[PBEsol on rescaled r²SCAN geometries] TiSi2 [Fddd], free-standing 2.34 nm thick (001) film, with a the shortest axis and c the longest, 11 atomic layers: DOS at E_F = 0.453 states/(eV atom)
[DFT-LDA] an antiparallel bilayer of PtS2 in AbC AcB stacking, under a vertical pressure of 8 GPa, sites lettered from the bottom, anions in capitals (remark: not checked against measurements): absolute VBM position (referenced to the vacuum above) = -5.528 eV, CBM energy referenced to the top-surface vacuum level = -4.804 eV
[r2SCAN meta-GGA] IrAl [#221], substitutional Ge on the Al sublattice at an anti-phase boundary on (110), displacement vector 1/2[1-11], after lateral displacement from the ideal structure: QTAIM charge of Ge in the site adjacent to the fault plane = 0.53 e, d_min(Ge–X) at the site nearest the fault plane, X = any neighboring atom = 2.512 Å, Q_Bader(Ge), far from the fault = 0.72 e, d_NN(Ge) far from the fault = 2.572 Å, relaxation volume at a bulk-like site far from the fault plane = 1.9 Å3
[r²SCAN+rVV10] bare W(110), reaction [CH3O3S]* + MoCl5 → Cl* + [CH3O3S]MoCl4* at a full inhibitor layer of methanesulfonic acid (bound by MeSO3H → CH3SO3* + ½ H2; 6.1 per nm²), less one molecule per cell,, 1.48 nm² cell (remark: the reference layer relaxed to a lower form): Bader charge of the reacting W atom at the transition state = 0.22 e, Bader charge of the reacting O atom at the transition state = -1.40 e, Bader charge of the reacting Mo atom at the transition state = 1.87 e, Bader charge of the reacting Cl atom at the transition state = -0.56 e
[optB88-vdW//r²SCAN+rVV10] Mo(110) (clean surface), reaction [C6H17N2Si]* + HfCl4 → Cl* + [C6H17N2Si]HfCl3* at a full inhibitor layer of bis(dimethylamino)dimethylsilane (bound by SiMe2(NMe2)2 → SiC6H17N2* + ½ H2; 2.0 per nm²), cell footprint 1.54 nm² (remark: not checked against measurements): ΔE_r for forming the adsorbed products from the non-interacting reactants = -0.96 eV
[r²SCAN+rVV10] borophosphosilicate glass with a 3:2:14 molar ratio of boron to phosphorus to silicon (model composition Si28B6P4O75), one triplet O2 molecule, at one cell's bottleneck, in a ring of 4 Si, 1 B, 2 P and 7 O atoms, centred 1.82 Å from the nearest atom of the undisturbed glass, closest contact O to O 2.43 Å, at the transition state (remark: the glass is a bond-switching model; the search can miss sites where the gas takes an electron or reacts): highest harmonic frequency from the guest-only partial Hessian = 1600 1/cm, harmonic vibrational frequency of the guest's 2nd highest mode with the glass atoms frozen = 290 1/cm, harmonic vibrational frequency of the guest's 3rd highest mode with the glass atoms frozen = 260 1/cm, 4th highest harmonic frequency of the guest (host atoms fixed) = 220 1/cm, 5th highest harmonic frequency of the guest (host atoms fixed) = 190 1/cm
[DFT-LDA] rutile TiO2 with 2 Al for Ti and 1 O vacancy in 16 formula units, lowest arrangement found, (100) film clamped to the lattice of RuO2, space group P1, the ideal rutile cell's axes, single domain at 0 K and fixed strain (remark: the same calculation in r2SCAN+rVV10 missed its lab check; the rutile cell can't hold a distortion that may lower it; the cell is polar, so this may be a frozen ferroelectric's response; undoped rutile TiO2 comes out much too soft): isotropic average of the static dielectric tensor = 77.5, out-of-plane ε(0) = 71.1, static κ along the a axis = 70.8, static dielectric constant along b = 69.4, static k value in the c direction = 92.1
[HSE06 hybrid DFT] InGaZnO4 [#10], v_Ga–v_O center, cation-ordered structure, lowest-energy configuration for each charge state (remark: not checked against measurements): relaxation volume of the defect with charge 0 = 4.5 Å3
[r²SCAN+rVV10] amorphous Si2N2O network, reaction Si-O + HF → Si-F + H-O of one molecule with one Si-O bond, one bond chosen for a low TS, 1.63 Å long, coordination 3 O + 1 N at the attacked Si and 2 Si at the leaving O, angle at that O 120° (remark: not checked against measurements; a learned potential made the glass): ΔE(free molecule + empty glass → pre-reaction complex) = -0.61 eV
[r²SCAN+rVV10] polar Pca2₁ phase of Hf0.5Zr0.5O2 with 3.12 cat.% Ga and 3.12 cat.% Ta, cell relaxed to zero stress, single Hf15Zr15GaTaO64 SQS, all units switched together via the tetragonal structure (remark: not checked against measurements): ΔE_sw (switching barrier) = 46.3 meV per formula unit, E_reversed − E_initial (dopants fixed in place) = 0.6 meV per formula unit, spontaneous polarisation along c, taken as half the switched charge = 51.8 μC/cm2
[PBE0-D3(BJ)] gaseous Ru(dmae)3, dmae: 2-dimethylaminoethoxo: min. d(Ru-O) (central atom–ligand) = 1.964 Å, r_max(Ru–O), central atom to ligand = 2.019 Å, min. d(Ru-N) (central atom–ligand) = 2.189 Å, r_max(Ru–N), central atom to ligand = 2.288 Å, partial charge on the central Ru from IAO population analysis = 1.06 e, net Bader charge on the Ru center = 1.44 e
[PBEsol on rescaled r²SCAN geometries] CuAl2 [#140], I bound to the Al vacancy, 4 Cu and 11 Al around I, counting Al vacancy formation relative to pure Al, I supplied by HI with loss of H2 (remark: not checked against measurements): dissolution energy neglecting zero-point vibrations = 2.11 eV, dissolution energy with r2SCAN zero-point correction = 2.12 eV
[ωB97M-V//ωB97X-D3(BJ)] gaseous WO(NEtMe)2, name: bis(ethylmethylamido)oxotungsten (remark: not checked against measurements): adiabatic ionization potential = 6.33 eV
[HSE06 hybrid DFT] Br adatom on a freestanding h-BN monolayer (remark: not checked against measurements): binding energy of the free neutral atom to the sheet (positive if bound) = 0.21 eV
[PBE0-D3(BJ)] gaseous Pt(CO)3(NH3): dipole moment = 4.84 D, highest occupied molecular orbital (HOMO) energy = -6.97 eV, theoretical energy difference between the LUMO and the HOMO = 5.21 eV, ZPE = 160.2 kJ/mol, standard molar entropy at 298 K = 437 J/(mol K), strongest infrared absorption peak, harmonic wavenumber = 2099 1/cm
[r²SCAN+rVV10] clean GaN(11-20) surface, reaction Al (adatom) + Ga (top layer) → Al (top layer) + Ga (adatom) (an adatom's exchange into the top layer), cell cross-section 1.14 nm² parallel to the surface (remark: not checked against measurements; its electronic state is in doubt): activation energy = 1.29 eV, energy barrier of the reverse step = 3.01 eV
[ωB97M-V//ωB97X-D3(BJ)] gas-phase dissociation ZnMe(CH2Ph)⁻ → Zn(CH2Ph) + CH3⁻ (remark: not checked against measurements; the ion is at best metastable): ΔE of dissociation at 0 K = 2.82 eV
[RPBE//rev-vdW-DF2] the reaction Si3H8* → SiH3SiH2* + SiH3* on Si-terminated tetragonal MoSi2(112) precovered with 12.1 O per nm², 1.24 nm² cell (remark: the layer has a lower arrangement that the search missed; the surface itself rearranges; may include a further rebuilding of the surface; a lower path, on which other bonds change too, may exist; only an estimate, as no saddle converged; it binds differently on the clean surface): transition-state destabilisation relative to the clean surface, both energies referenced to the gas (positive = less stable) = 0.70 eV
[ωB97M(2)//PBE0-D3(BJ)] the gas-phase reaction Zn(NEt2)2 + NH3 → Zn(NH2)(NEt2) + HNEt2 (remark: not checked against measurements; the barrier from the reactants' complex may be much higher): ΔH^‡ at 298 K for one step, referenced to isolated reactants = 10.2 kJ/mol
[r²SCAN+rVV10] wurtzite Al0.67Sc0.33N doped with Ge (18.8% of cation sites), charge-compensated by cation vacancies (6.25% of cation sites), no applied stress, one quasirandom Al20Sc16Ge9N48 supercell, single-domain homogeneous reversal by way of the h-BN-type structure (remark: this method missed its lab check; real films switch at far lower fields): forward-switching intrinsic E_c, from the steepest gradient of the energy–polarization path = 15.7 MV/cm, intrinsic E_c from the steepest slope of the path (backward) = 17.9 MV/cm
[r²SCAN+rVV10//rev-vdW-DF2] reaction Ti(N(CH3)2)2(NH2)* → Ti(HN(CH3)2)(N(CH3)2)(NH)* on N/Ti-terminated TiN(100) (remark: the same calculation in rev-vdW-DF2 missed its lab check): activation barrier relative to the adsorbed reactant = 1.43 eV
[ωB97M-V//ωB97X-D3(BJ)] electron attachment to an isolated CrO2(OH)2 molecule with dissociation into neutral CrO2(OH) and the OH⁻ anion (remark: not checked against measurements; unsure, as CCSD(T) disagrees; the double hybrid and the other functionals disagree): thermodynamic threshold energy at 0 K = 1.48 eV
[B3LYP-D4/C-PCM] second transition state in the aqueous cleavage of the Si-O bond of SiF3-OAs(OH)2 (a cluster model of arsenic-doped oxide) by water, 3 further explicit waters, in pure water, associative path; at this point: H transfer: internuclear distance of the scissile Si–O bond to the leaving group = 1.648 Å, magnitude of the imaginary wavenumber = 488 1/cm
[r2SCAN meta-GGA] ZrN [#225], free-standing (100) nanofilm (thickness 1.83 nm), number of atomic layers N = 8: DOS at E_F = 0.306 states/(eV atom)